Calculated properties

- tetragonal ZnSrSbF (P4/nmm, #129): DFT (PBEsol) elastic stiffness coefficient c44 2.79 GPa, Voigt-Reuss-Hill Poisson ratio ν_VRH 0.403